Computed values

PBEsol ΔSCF on r2SCAN+rVV10 geometries gives an O atom (in CO; bonded to C) of reacted Mo(CO)6 (split into C5MoO5 (on Pd) and CO (on Pd)) on clean Pd(111) (surface coverage 0.95 nm⁻²) (remark: its lab check passed, but had no case like this; other products may be lower) a core-level O 1s binding energy (from the Fermi level, calibrated to one measured line) of 530.83 eV. HISS gives F on N's site with added H near the interface of Al2O3 on GaN(0001) (interface 1 (Al2O3 on Ga-polar GaN(0001)), 0.4 Å into the GaN) (remark: one site in one model; includes a wider rearrangement of the stack; the same calculation in HSE06 missed its lab check) a transition level above valence band of GaN (+1/-1) of 3.60 eV.